| Formula | Space group | Case | Functional | E_rel (reference: P-6m2 ordering, 75% unlike pairs) [meV/atom] |
|---|---|---|---|---|
| Sc5Al3N8 | P-6m2, No. 187 | P-6m2 ordering, 25% unlike pairs | PBEsol | -41.16 |